{"compound": "Co4Ni8Zn3Ga", "space_group": "Pm-3m, #221", "method": "DFT-r2SCAN", "heat of formation [eV/atom]": -0.1}
{"compound": "Ni3NbO6", "space_group": "C2, #5", "method": "r2SCAN+U", "heat of formation [eV/atom]": -1.7}
{"compound": "niobium(IV) oxide", "space_group": "P21/c, #14", "system": "treated as non-magnetic", "method": "DFT-r2SCAN", "heat of formation [eV/atom]": -2.7, "observed": "NbO2 (I41/a): formation enthalpy = -790 kJ/mol"}
{"compound": "Nd2PdPb", "space_group": "Pmn21, #31", "method": "DFT-r2SCAN", "heat of formation [eV/atom]": -0.8}
{"compound": "NbV5Hg2", "space_group": "P-4m2, #115", "method": "DFT-r2SCAN", "heat of formation [eV/atom]": 0.1}
{"compound": "Co2Sb2Se5", "space_group": "Pmn21, #31", "method": "r2SCAN+rVV10", "heat of formation [eV/atom]": -0.3}
{"compound": "bixbyite dinickel trioxide", "method": "r2SCAN+U", "heat of formation [eV/atom]": -0.9, "observed": "Ni2O3 (phase not stated): formation enthalpy = -489.5 kJ/mol"}
{"compound": "V7Tc7Ni3Al4B14", "space_group": "Amm2, #38", "method": "DFT-r2SCAN", "heat of formation [eV/atom]": -0.7}
{"compound": "beryllium phosphorus nitride", "space_group": "I-42d, #122", "method": "DFT-HSE06", "heat of formation [eV/atom]": -0.6}
{"compound": "Ti2Ga2N", "space_group": "P63/mmc, #194", "method": "DFT-r2SCAN", "heat of formation [eV/atom]": -1.0}
{"compound": "SrTi2H6", "space_group": "I41md, #109", "method": "DFT-r2SCAN", "heat of formation [eV/atom]": -0.5}
{"compound": "LiV2O4 spinel", "method": "DFT-PBEsol", "heat of formation [eV/atom]": -2.4}
{"compound": "ZnFe3(P2O7)2", "space_group": "P21/c, #14", "method": "r2SCAN+U", "heat of formation [eV/atom]": -2.2}
{"compound": "Cu3InO3", "space_group": "P2/c", "method": "DFT-r2SCAN", "heat of formation [eV/atom]": -0.9}
{"compound": "Ru2IrO6", "space_group": "P21/c, #14", "method": "DFT-r2SCAN", "heat of formation [eV/atom]": -1.1}
{"compound": "Cu2PSe4F", "space_group": "C2221, #20", "method": "r2SCAN+rVV10", "heat of formation [eV/atom]": -0.5}
{"compound": "LaLuMg2", "space_group": "Fm-3m, #225", "method": "DFT-r2SCAN", "heat of formation [eV/atom]": -0.1}
{"compound": "Bi2ZrO5", "space_group": "P2, #3", "method": "r2SCAN+rVV10", "heat of formation [eV/atom]": -2.2}
{"compound": "NiPtGeO5", "space_group": "P-1, #2", "method": "r2SCAN+U", "heat of formation [eV/atom]": -1.2}
{"compound": "Ta4SnAs5", "space_group": "R-3m, #166", "method": "r2SCAN+rVV10", "heat of formation [eV/atom]": -0.4}
{"compound": "Ge2S4F", "space_group": "P2, #3", "method": "r2SCAN+rVV10", "heat of formation [eV/atom]": -0.7}
{"compound": "Ca2Ga2Te5", "space_group": "Pna21, #33", "system": "treated as non-magnetic", "method": "DFT-r2SCAN", "heat of formation [eV/atom]": -1.0}
{"compound": "TiTa2ON4", "space_group": "Pmma", "method": "r2SCANh", "heat of formation [eV/atom]": -1.7}
{"compound": "CsPaSe3", "space_group": "P63/mmc", "method": "HSEsol", "heat of formation [eV/atom]": -1.6}